DFT results

Formula & Symmetry & Case & Theory & Remark & Result \\
\hline
rutile germania & No. 136 & germanium-vacancy-assisted migration of germanium-site hafnium, path: the lowest for long-range travel along one line, charge -4 & r2SCAN meta-GGA & a rival form or path lies close; not checked against measurements & lowest principal value of the elastic dipole difference, saddle point minus orientation-averaged ground state (positive = expansive) -9.5 eV; second-largest eigenvalue of the migration dipole tensor P$_{sad}$ − ⟨P$_{gs}$⟩, ground state averaged over its orientations, positive sign for dilation -1.7 eV; highest principal value of the activation elastic dipole tensor (saddle point minus orientation-averaged ground state, positive for expansion) 24.8 eV \\
anatase (titanium dioxide) & - & manganese-for-titanium substitution (Mn$_{Ti}$), charge 0, spin 3/2, about D2d symmetry, nucleus: Mn with 6 O at 1.89 to 1.90 Å, part of the defect and with the most spin & r2SCAN on HSE06 geometries & transition-metal guests' couplings missed their lab check; the orbital term is left out, and may be large & A$_{iso}$(⁵⁵Mn) -113 MHz; uniaxial hyperfine parameter b of manganese-55 (defined by A∥ = a + 2b) 0.26 MHz \\
P42/nmc tetragonal ZrO$_{2}$ containing 6.25% calcium and 12.5% tantalum on the metal sites & - & fully relaxed Zr$_{26}$Ta$_{4}$Ca$_{2}$O$_{64}$ supercell, one special quasi-random structure & r2SCAN+rVV10 & this method missed its lab check & E − E_Pca2_1 20.7 meV per formula unit \\
NbCl$_{5}$ adsorbed on H-terminated Si(111), with one H on each top Si atom & - & molecular adsorbate, areal density 0.87 nm⁻² & RPBE-D3//r2SCAN+rVV10 & not checked against measurements & E$_{slab}$+ads − E$_{slab}$ − E$_{ads}$,free -0.39 eV \\
bare tetragonal SrTiO3(001), TiO2-ended & - & ordered monolayer of the sulfonic acid C6H6O3S (R-SO3H → RSO3* + H*, R = phenyl, H* on a surface anion), 3.3 molecules per nm², 1 per cell & BEEF-vdW on rev-vdW-DF2 geometries & this kind of calculation missed its lab check; such changes were mostly too negative & ΔΦ (vacuum level shift, no band bending) -0.97 eV \\
cobalt & No. 194 & (0001) cleavage with He occupying interstitial sites on the fracture plane, 4.78 He atoms/nm² (1 per 4 primitive surface cells), charge-neutral supercell, cleaved between atomic layers 1.98 Å apart, He on the relaxed cleavage surface & DFT (PBEsol) & - & E$_{vac}$ − E$_{F}$ (of the face with He) 5.13 eV \\
non-crystalline In–Ga–Zn oxide with [In]:[Ga]:[Zn] = 1:3:2 & - & O atom (of a hydroxyl; neighbours Ga at 2.01 Å (which has 5 O), Zn at 2.14 Å (4 O), In at 2.33 Å (6 O); H at 0.985 Å; 0.98 Å from the defect) at interstitial H (charge +1; as a hydroxyl; nearest metals Ga at 2.5 Å, Zn at 2.7 Å, In at 2.8 Å, Ga at 3.4 Å and Ga at 3.4 Å), spectral broadening 1 eV, measured ZnO peak used as the energy calibration standard & LAK with a full core hole on r2SCAN geometries & not checked against measurements; a learned potential made the glass & oxygen K-shell absorption cross-section σ at the spectrum's only peak 1.48 Mb \\
amorphous TiSi$_{2}$O$_{6}$ network & - & one Xe atom, at rest in the lowest-energy site of one cell, centered 2.59 Å from the nearest atom of the pristine glass, shortest contact Xe–O 2.99 Å & r2SCAN+rVV10 & a learned potential made the glass; bonds of the glass change; counted from a lower form of the glass & Bader effective charge of xenon 0.06 e; maximum atomic displacement of the glass 0.75 angstrom; host strain energy 0.35 eV \\